At the ωB97M-V/SMD//B3LYP-D4 level, TS2 for Ge–Sn bond cleavage in GeH2(OH)-SnH3 (GeSn cluster model) by aqueous OH⁻ (3 further explicit waters, etchant at 1 mol/L, direct path with no adduct; at this point: H transfer) shows an IAO atomic charge at the Ge centre of 1.13 e and a q_IAO(leaving Sn) of 0.26 e.
At the ωB97M-V/SMD//B3LYP-D4 level, the second intermediate in the aqueous cleavage of the Ge-H bond of Ge(GeH3)(OH)2-H (a cluster model of germanium) by F⁻ (3 further explicit waters, etchant at 1 mol/L, associative path; at this point: with the bond broken and a new group on the center) shows an IAO atomic charge at the Ge centre of 1.39 e, a q_IAO(leaving H) of -0.54 e and a WBI of the newly formed Ge–F bond of 0.58.
According to ωB97M-V/SMD//B3LYP-D4, the second intermediate in the aqueous cleavage of the Ge-H bond of Ge(SiH3)2(OH)-H (a cluster model of SiGe) by OH⁻ (3 further explicit waters, etchant at 1 mol/L, associative path; at this point: with the bond broken and a new group on the center) has an IAO atomic charge at the Ge centre of 0.82 e and a q_IAO(leaving H) of -0.61 e.
At the ωB97M-V/SMD//B3LYP-D4 level, the third transition state in the aqueous oxidation of the Ge-Si bond of GeH(GeH3)(SiH3)-SiH3 (a cluster model of SiGe) by HO2⁻ (3 further explicit waters, etchant at 1 mol/L, multistep oxidation; at this point: Ge-O forms and O-O breaks) shows an IAO atomic charge at the Ge centre of -0.42 e, a q_IAO(leaving Si) of 1.03 e and a Wiberg bond order (WBO) of the forming germanium–oxygen bond of 0.11.
At the ωB97M-V/SMD//B3LYP-D4 level, the second intermediate species formed when an aqueous HF2⁻ ion breaks the germanium–tin bond of the GeSn model compound Ge(OH)3-SnH3 (3 further explicit waters, etchant at 1 mol/L, associative path; at this point: with the bond broken and a new group on the center) shows an IAO atomic charge at the Ge centre of 1.84 e, a q_IAO(leaving Sn) of -0.14 e and a WBI of the newly formed Ge–F bond of 0.62.
At the ωB97M-V/SMD//B3LYP-D4 level, the second intermediate in the aqueous cleavage of the Ge-H bond of GeH3-H by OH⁻ (3 further explicit waters, etchant at 1 mol/L, associative path; at this point: with the bond broken and a new group on the center) shows an IAO atomic charge at the Ge centre of 0.81 e, a q_IAO(leaving H) of -0.55 e and a WBI of the newly formed Ge–O bond of 0.76.
According to ωB97M-V/SMD//B3LYP-D4, the second intermediate in the aqueous cleavage of the Ge-Ge bond of Ge(GeH3)(OH)2-GeH3 (a cluster model of germanium) by OH⁻ with N(CH3)4⁺ (3 further explicit waters, etchant at 1 mol/L, its parts already together, associative path; at this point: with the bond broken and a new group on the center) has an IAO atomic charge at the Ge centre of 1.33 e and a q_IAO(leaving Ge) of -0.41 e.
At the ωB97M-V/SMD//B3LYP-D4 level, the second transition state in the aqueous oxidation of the Ge-Si bond of Ge(SiH3)(OH)2-SiH3 (a cluster model of SiGe) by H2O2 with F⁻ (3 further explicit waters, etchant at 1 mol/L, its parts already together, multistep oxidation; at this point: Si-O forms, Ge-Si breaks and H transfer) shows an IAO atomic charge at the Ge centre of 0.37 e and a q_IAO(leaving Si) of 1.08 e.